DFT results

Calculations on a freestanding sheet of ordered BiSbSe$_{0.5}$Te$_{2.5}$ in Pm, no. 6 (3 layers) with PBE+D3(BJ) yield an electron effective mass of 0.09 electron masses.

With PBE+D3(BJ), we obtain for a sheet of W2S3Se in Cm (2 layers) (remark: doubtful) an electron effective mass of 0.53 electron masses.

Calculations on ordered Na$_{0.5}$Li$_{0.5}$GeSiN$_3$ in Cm, no. 8 with DFT-PBE yield an electron effective mass of 0.36 electron masses.

With DFT-PBEsol, we obtain for RbKAl2F8 in Cmmm an electron effective mass of 0.51 electron masses.

Calculations on Mg1 O4 Sn3 in Amm2, no. 38 with DFT-r2SCAN yield an electron effective mass of 0.34 electron masses.

Calculations on Zr2TiSi3O12 in P2 with DFT (LDA) yield an electron effective mass of 1.90 electron masses.

Calculations on Na2 Te4 Zn3 in P$\bar{4}$3m, no. 215 with DFT-PBEsol yield an electron effective mass of 0.09 electron masses.

Calculations on Bi4 Ca1 Cd1 O12 in Pm, no. 6 with DFT (LDA) yield an electron effective mass of 0.58 electron masses.

Calculations on ordered Sn$_{0.25}$Ge$_{0.25}$Si$_{0.5}$O$_2$ in Immm, no. 71 with DFT-r2SCAN yield an electron effective mass of 0.33 electron masses.

With DFT-PBE, we obtain for Ba1 O6 Pb1 Sr1 Zr1 in F$\bar{4}$3m, no. 216 an electron effective mass of 0.37 electron masses.

Calculations on a sheet of 1T-HfSe2 in P-3m1 (4 layers) with DFT (LDA) (remark: doubtful: the gap is so narrow that the bands may be inverted) yield an electron effective mass of 0.31 electron masses.

Calculations on Br4 Cd1 F2 Zn2 in I4/mmm, no. 139 with DFT-PBEsol yield an electron effective mass of 0.25 electron masses.

Calculations on a sheet of BiSbTe3 in Cm (2 layers) with PBEsol+D3 yield an electron effective mass of 0.09 electron masses.

With r2SCAN+D3(BJ), we obtain for In4AlGaSe3S3 in Cm an electron effective mass of 0.31 electron masses.

With rev-vdW-DF2, we obtain for a sheet of BN in P-6m2 (3 layers) an electron effective mass of 0.52 electron masses.

Calculations on ordered Mg$_{0.25}$Cd$_{0.5}$Hg$_{0.25}$Se in Cm, no. 8 with AM05 yield an electron effective mass of 0.08 electron masses.